Simulation summary

crystal  symmetry  case  method  remark  result
o-HfO2  Pca2_1  Ti–Y defect pair (Ti_Hf–Y_Hf)  HSE06  -  binding energy (positive if they attract) (Fermi level at mid-gap) 0.15 eV; binding energy (positive if they attract) (Fermi level at the conduction band's bottom) -0.31 eV; binding energy (positive if they attract) (between neutral defects) 0.29 eV
diamond cubic Si  Fd-3m  In on Si's site next to Te on Si's site  HSE06  -  binding energy (positive if they attract) (Fermi level at the valence band's top) 1.21 eV; binding energy (positive if they attract) (Fermi level at mid-gap) 1.35 eV; binding energy (positive if they attract) (Fermi level at the conduction band's bottom) 0.89 eV; binding energy (positive if they attract) (between neutral defects) 1.89 eV
bixbyite In2O3  Ia-3  W on In's site next to Zr on In's site  HSE06  -  binding energy (positive if they attract) (W_In(+3) + Zr_In(+1) → W_In–Zr_In(+4)) -0.90 eV; binding energy (positive if they attract) (W_In(+3) + Zr_In(+1) + e⁻ → W_In–Zr_In(+3)) -0.40 eV
GaP  -  Te–H defect pair (Te_P–H_i)  HSE06  Te_P–H_i(+2) is lower with its parts further apart  binding energy (positive if they attract) (Fermi level at the valence band's top) -0.47 eV
AlN  -  C–vacancy defect pair (C_N–V_N)  HSE06  -  binding energy (positive if they attract) (Fermi level at mid-gap) 0.77 eV; binding energy (positive if they attract) (Fermi level at the conduction band's bottom) -0.29 eV; binding energy (positive if they attract) (between neutral defects) 3.32 eV
β-Ga2O3  C2/m  F on O's site next to Li on Ga's site  HSE06  -  binding energy (positive if they attract) (F_O(+1) + Li_Ga(+1) → F_O–Li_Ga(+2)) 0.33 eV; binding energy (positive if they attract) (F_O(+1) + Li_Ga(0) → F_O–Li_Ga(+1)) 1.08 eV; binding energy (positive if they attract) (F_O(+1) + Li_Ga(-1) → F_O–Li_Ga(0)) 1.37 eV; binding energy (positive if they attract) (F_O(+1) + Li_Ga(-2) → F_O–Li_Ga(-1)) 1.65 eV
α-quartz GeO2  P3_121  N–vacancy defect pair (N_O–V_O)  PBE0  N_O–v_O(-1) has rearranged away from the named sites  binding energy (positive if they attract) (N_O(-1) + v_O(0) → N_O–v_O(-1)) 0.67 eV
GaAs  -  As–C defect pair (As_Ga–C_As)  r2SCAN  -  binding energy (positive if they attract) (As_Ga(+2) + C_As(-1) → As_Ga–C_As(+1)) 0.51 eV; binding energy (positive if they attract) (As_Ga(+1) + C_As(-1) → As_Ga–C_As(0)) 0.27 eV; binding energy (positive if they attract) (As_Ga(0) + C_As(-1) → As_Ga–C_As(-1)) 0.07 eV
monoclinic InGaZnO4  P2/m  N–vacancy defect pair (N_O–V_Ga), an ordered alloy  HSE06  the host may rearrange around N_O–v_Ga(0); the host may rearrange around v_Ga(0); v_Ga can rearrange into a lower defect  binding energy (positive if they attract) (between neutral defects) 3.36 eV
anatase TiO2  I4_1/amd  Nb–Y defect pair (Nb_Ti–Y_Ti)  HSE06  the host may rearrange around Nb_Ti–Y_Ti(+2); the host may rearrange around Y_Ti(+1)  binding energy (positive if they attract) (Nb_Ti(+1) + Y_Ti(+1) → Nb_Ti–Y_Ti(+2)) -0.06 eV
hexagonal La2O3  P-3m1  N on O's site next to Y on La's site  HSE06  a level of Y_La(-1) may be missing  binding energy (positive if they attract) (Fermi level at the conduction band's bottom) -0.19 eV
cubic C  Fd-3m  B–Sn defect pair (B_C–Sn_C)  HSE06  -  binding energy (positive if they attract) (Fermi level at the valence band's top) 2.64 eV; binding energy (positive if they attract) (Fermi level at mid-gap) -1.07 eV; binding energy (positive if they attract) (Fermi level at the conduction band's bottom) -1.07 eV; binding energy (positive if they attract) (between neutral defects) 1.37 eV
monoclinic HfZrO4  Pc  Al–La defect pair (Al_Zr–La_Hf), an ordered alloy  HSE06  the host may rearrange around Al_Zr–La_Hf(+1); the host may rearrange around La_Hf(+1)  binding energy (positive if they attract) (Al_Zr(0) + La_Hf(+1) → Al_Zr–La_Hf(+1)) 1.42 eV
cuprite (Cu2O)  -  Cl–vacancy defect pair (Cl_O–V_Cu)  HSE06  the host may rearrange around Cl_O(-1)  binding energy (positive if they attract) (Fermi level at the conduction band's bottom) 0.58 eV
low quartz (SiO2)  -  Mg–Zr defect pair (Mg_Si–Zr_Si)  HSE06  -  binding energy (positive if they attract) (Fermi level at mid-gap) -0.01 eV; binding energy (positive if they attract) (Fermi level at the conduction band's bottom) -0.29 eV
2H-MoS2  P63/mmc  Se on S's site next to a vacancy of Mo  HSE06  Se_S–v_Mo(-3) may not be converged; v_Mo(-3) may not be converged  binding energy (positive if they attract) (Se_S(0) + v_Mo(-3) → Se_S–v_Mo(-3)) 0.15 eV
GaN  -  C–Li defect pair (C_Ga–Li_Ga)  HSE06  the host may rearrange around C_Ga–Li_Ga(+2)  binding energy (positive if they attract) (Fermi level at the valence band's top) 1.54 eV
corundum (Al2O3)  -  Y–Y defect pair (Y_Al–Y_Al)  HSE06  -  binding energy (positive if they attract) (Y_Al(+1) + Y_Al(+1) → Y_Al–Y_Al(+2)) 0.05 eV; binding energy (positive if they attract) (Y_Al(0) + Y_Al(+1) → Y_Al–Y_Al(+1)) 0.26 eV; binding energy (positive if they attract) (Y_Al(0) + Y_Al(0) → Y_Al–Y_Al(0)) 0.10 eV; binding energy (positive if they attract) (Y_Al(0) + Y_Al(0) + e⁻ → Y_Al–Y_Al(-1)) 0.34 eV
MgO  -  Li–Sc defect pair (Li_Mg–Sc_Mg)  HSE06  -  binding energy (positive if they attract) (Li_Mg(0) + Sc_Mg(+1) → Li_Mg–Sc_Mg(+1)) 0.17 eV; binding energy (positive if they attract) (Li_Mg(-1) + Sc_Mg(+1) → Li_Mg–Sc_Mg(0)) 0.53 eV
wurtzite ZnO  P63mc  Cl on O's site next to Mg on Zn's site  HSE06  -  binding energy (positive if they attract) (Cl_O(+1) + Mg_Zn(0) → Cl_O–Mg_Zn(+1)) -0.12 eV
h-BN  -  C–C defect pair (C_N–C_N)  PBE0  -  binding energy (positive if they attract) (C_N(0) + C_N(+1) → C_N–C_N(+1)) 0.10 eV; binding energy (positive if they attract) (C_N(0) + C_N(0) → C_N–C_N(0)) -0.15 eV; binding energy (positive if they attract) (C_N(-1) + C_N(0) → C_N–C_N(-1)) 0.15 eV; binding energy (positive if they attract) (C_N(-1) + C_N(-1) → C_N–C_N(-2)) -1.23 eV
4H-SiC  -  C–Cl defect pair (C_Si–Cl_C)  r2SCAN  C_Si–Cl_C(-1) can rearrange into a lower defect; C_Si–Cl_C can rearrange into a lower defect  binding energy (positive if they attract) (C_Si(0) + Cl_C(-1) → C_Si–Cl_C(-1)) 2.41 eV
monoclinic ZrO2  P21/c  Al on Zr's site next to Ga on Zr's site  r2SCAN  -  binding energy (positive if they attract) (Al_Zr(0) + Ga_Zr(0) → Al_Zr–Ga_Zr(0)) 1.37 eV; binding energy (positive if they attract) (Al_Zr(-1) + Ga_Zr(-1) → Al_Zr–Ga_Zr(-2)) 0.07 eV
HfSiO4  I41/amd  N on O's site next to P on Si's site  PBE0  -  binding energy (positive if they attract) (N_O(+1) + P_Si(+1) → N_O–P_Si(+2)) -0.19 eV; binding energy (positive if they attract) (N_O(0) + P_Si(+1) → N_O–P_Si(+1)) 0.23 eV; binding energy (positive if they attract) (N_O(-1) + P_Si(+1) → N_O–P_Si(0)) 1.15 eV; binding energy (positive if they attract) (N_O(-1) + P_Si(-1) → N_O–P_Si(-2)) 0.22 eV